Computed values

Q: What does r2SCAN meta-GGA give for VMo4Al (C2/m, monoclinic)?
A: The field gradient Vzz (V) is 0.66 ×10²¹ V/m², the field gradient's asymmetry (V) is 0.28, the quadrupole coupling size (V) is 0.828 MHz, the highest NQR line (V) is 0.176 MHz, the field gradient Vzz (Al) is -0.79 ×10²¹ V/m² and the field gradient's asymmetry (Al) is 0.55.

Q: What does r2SCAN meta-GGA give for Mg6PtCu5 (Cmmm, orthorhombic)?
A: The mean Bader basin volume (Mg) is 5.7 Å³, the mean Bader basin volume (Pt) is 31.7 Å³ and the mean Bader basin volume (Cu) is 23.4 Å³.